Simulation summary

[DFT-HSE06] PtInSi (P4/nmm): calculated bandgap energy = 0.00 eV
[DFT-PBEsol] chalcopyrite LiAlTe₂, on the lattice of LiGaTe2: electron effective mass = 0.38 m_0